MnO [Pa-3, cubic]; r²SCAN+U; shear modulus μ: 37 GPa; E: 101 GPa [experiment: MnO (Fm-3m): Young's modulus = 176 GPa (polycrystal, 298 K); MnO (rock salt, Fm-3m): shear modulus = 68.9 GPa (303 K, Hill average of single-crystal constants, resonance)]
Cs3SiTe3 [C2/m, monoclinic]; HSE06; calculated min. direct gap: 2.71 eV
Ni2HfZrS6 [P312, trigonal]; r²SCAN; ΔEf: -1.19 eV atom⁻¹
CaZr5C3 [P2/c, monoclinic]; r²SCAN; ρ_calc: 5.25 g/cc; energy relative to competing phases: 59 meV/atom; density of states at the Fermi level: 0.45 per eV per atom
Sc6CdGaC2 [Fm-3m, cubic]; isotropic Eliashberg theory in r²SCAN; Tc (iso. Eliashberg, r2SCAN): 0.2 K
BiV3O6 [C2/m, monoclinic]; r²SCAN+U+rVV10; ρ_calc: 6.06 g/cc; energy relative to competing phases: 123 meV/atom
RuIrSe4 [P2_1/m, monoclinic]; r²SCAN+rVV10; total magnetic moment per atom: 0.00 Bohr magnetons per atom
MnGa [P2_1, monoclinic]; r²SCAN; average volume per atom: 14.9 A^3/atom